formula & system & theory & remark & ΔG at 25 °C from the lower to the upper of the two points defining the ωB97M-V barrier [kJ mol⁻¹] \\
\hline
the aqueous cleavage of the Si-N bond of SiF3-NHSiH3 (a cluster model of silicon nitride) by acid hydrolysis with H3O⁺ & 2 further explicit waters, etchant at 1 mol/L, associative path & B3LYP-D4/C-PCM & this method missed its lab check; ωB97M-V's Si-N barriers are far below those from measured etch rates & 49.3 \\
the aqueous cleavage of the Si-O bond of Si(NH2)3-OSiH3 (a cluster model of silicon oxynitride) by H2F3⁻ & 3 further explicit waters, etchant at 1 mol/L, associative path & B3LYP-D4/C-PCM & this method missed its lab check; probably overstates the barrier, as another protonated group would leave first & 81.7 \\
cleavage of the Si–O bond by HF in water for the SiF$_3$-OSi(OH)$_3$ cluster model of SiO$_2$ & with 2 extra explicit water molecules and 1 M etchant, via an associative route & B3LYP-D4/C-PCM & this method missed its lab check & 44.9 \\
aqueous-phase Si–O bond scission in the SiO$_2$ model cluster Si(OSiH$_3$)$_3$-OH by H2O with the assistance of ethylenediamine (EDA) & with 3 extra explicit water molecules and 1 M etchant, via an associative route & B3LYP-D4/C-PCM & this method missed its lab check & 65.0 \\
aqueous cleavage of the In-O bond of In(OH)2(H2O)-OGa(OH)2(H2O) (a cluster model of an oxide of In, Ga, Zn or Sn, such as IGZO or ITO) by oxalic acid & 3 additional explicit water molecules, 1 M etchant, pathway in which the metal first binds the incoming group & B3LYP-D4/C-PCM & this method missed its lab check; the metal has fewer neighbors than in many solids, so may react far more easily than its film; the metal may hold too few waters; ωB97M-V's barriers on metals are below measured ones; forms with a further bridge, which can be much lower, were left out & 48.2 \\
aqueous etch step in which H2O cleaves the Ge-Ge bond of Ge(GeH$_3$)$_3$-GeH$_3$ (cluster model of Ge) with assistance from H$_3$PO$_4$ & 3 additional explicit water molecules, 1 M etchant, direct pathway without adduct formation & B3LYP-D4/C-PCM & this method missed its lab check; ωB97M-V's barriers for Ge and SiGe are far above those from measured etch rates & 183.9 \\
the aqueous cleavage of the In-As bond of In(OH)2(H2O)-AsH2 (a cluster model of InAs) by HF & 2 further explicit waters, etchant at 1 mol/L, a path on which the metal first binds the new group & B3LYP-D4/C-PCM & this method missed its lab check; the metal has fewer neighbors than in many solids, so may react far more easily than its film; the metal may hold too few waters; ωB97M-V's barriers on metals are below measured ones & 99.9 \\
hydrolysis of the Ge–O bond in the GeO cluster model Ge(OH)-OGeOH by H2O in aqueous solution & 3 additional explicit water molecules, pure water, associative mechanism & B3LYP-D4/C-PCM & this method missed its lab check & 32.7 \\
aqueous-phase oxidation of GeH$_2$(OH)-SeGeH$_3$ (a model cluster for GeSe) with H$_2$O$_2$ at the Ge-Se bond & stepwise oxidative pathway, 1 M etchant, 3 added explicit waters & B3LYP-D4/C-PCM & this method missed its lab check; B3LYP-D4 and ωB97M-V disagree, so the saddle may be misplaced & 90.9 \\
aqueous cleavage of the Ga-O bond of Ga(OH)2(H2O)-OIn(OH)2(H2O) (a cluster model of an oxide of In, Ga, Zn or Sn, such as IGZO or ITO) by HF2⁻ & 3 additional explicit water molecules, 1 M etchant, pathway in which the metal first binds the incoming group & B3LYP-D4/C-PCM & this method missed its lab check; rough, as its top isn't a saddle; the metal has fewer neighbors than in many solids, so may react far more easily than its film; the metal may hold too few waters; ωB97M-V's barriers on metals are below measured ones; forms with a further bridge, which can be much lower, were left out & 26.1 \\
reaction of H$_2$F$_3$⁻(aq) with the low-k SiOCH model cluster Si(OSiH$_3$)(CH$_3$)$_2$-OSiH$_3$ that cleaves the Si–O bond & with 3 extra explicit water molecules and 1 M etchant, via an associative route & B3LYP-D4/C-PCM & this method missed its lab check; a lower path may exist & 91.1 \\
cleavage of the Si–O bond by H$_3$PO$_4$ in water for the Si(OH)$_3$-OSi(OH)$_3$ cluster model of SiO$_2$ & 1 additional explicit water molecule(s), etchant 1 mol/L, associative pathway & B3LYP-D4/C-PCM & this method missed its lab check & 89.7 \\
HO$_2$⁻-mediated Ge–Ge bond oxidation of the Ge model cluster GeH$_2$(GeH$_3$)–GeH$_3$ in water & 2 extra explicit waters, c(etchant) = 1 mol/L, oxidation in one step & B3LYP-D4/C-PCM & this method missed its lab check; ωB97M-V's barriers for Ge and SiGe are far above those from measured etch rates & 113.5 \\
oxidation of the Si-Si bond in the silicon cluster model SiH$_2$(SiH$_3$)-SiH$_3$ by H$_2$O$_2$ in aqueous solution & stepwise oxidative pathway, 1 M etchant, 6 added explicit waters & B3LYP-D4/C-PCM & this method missed its lab check & 117.4 \\
scission by aqueous HF$_2$⁻ of the Zr–N bond in a ZrF$_3$-NHZr(OH)$_3$ cluster modeling the oxidized surface of zirconium nitride & 3 additional explicit water molecules, 1 M etchant, pathway in which the metal first binds the incoming group & B3LYP-D4/C-PCM & this method missed its lab check; the metal has fewer neighbors than in many solids, so may react far more easily than its film; the metal may hold too few waters; ωB97M-V's barriers on metals are below measured ones; forms with a further bridge, which can be much lower, were left out & 62.6 \\
cleavage of the Sc–N bond by aqueous HF$_2$⁻ in the ScF$_2$(H$_2$O)-NHSc(OH)$_2$(H$_2$O) cluster model of ScN & 3 additional explicit water molecules, 1 M etchant, pathway in which the metal first binds the incoming group & B3LYP-D4/C-PCM & this method missed its lab check; the metal has fewer neighbors than in many solids, so may react far more easily than its film; the metal may hold too few waters; ωB97M-V's barriers on metals are below measured ones; forms with a further bridge, which can be much lower, were left out & 41.7 \\
aqueous cleavage of the Zn-O bond of Zn(OH)(H2O)2-OSn(OH)3 (a cluster model of an oxide of In, Ga, Zn or Sn, such as IGZO or ITO) by H2O2 (keeping its O-O bond) & 3 additional explicit water molecules, 1 M etchant, pathway in which the metal first binds the incoming group & B3LYP-D4/C-PCM & this method missed its lab check; the metal has fewer neighbors than in many solids, so may react far more easily than its film; the metal may hold too few waters; ωB97M-V's barriers on metals are below measured ones; forms with a further bridge, which can be much lower, were left out & 43.0 \\
aqueous-phase Si–N bond cleavage of Si(SiH$_3$)$_2$(NH$_2$)–NHSiH$_3$ (Si-rich nitride cluster) by OH⁻ ion & with 3 extra explicit water molecules and 1 M etchant, via an associative route & B3LYP-D4/C-PCM & this method missed its lab check; ωB97M-V's Si-N barriers are far below those from measured etch rates & 75.1 \\
the aqueous cleavage of the Si-N bond of Si(OH)2F-NHSiH3 (a cluster model of silicon nitride) by HF with HCl & 3 further explicit waters, etchant at 1 mol/L, its parts already together, associative path & B3LYP-D4/C-PCM & this method missed its lab check; ωB97M-V's Si-N barriers are far below those from measured etch rates & 30.4 \\
aqueous-phase reaction of NH$_2$O⁻ with GeH(OH)$_2$-GeH$_3$ (Ge cluster model) that breaks the Ge-Ge bond & with 3 extra explicit water molecules and 1 M etchant, via an associative route & B3LYP-D4/C-PCM & this method missed its lab check; ωB97M-V's barriers for Ge and SiGe are far above those from measured etch rates & 76.0 \\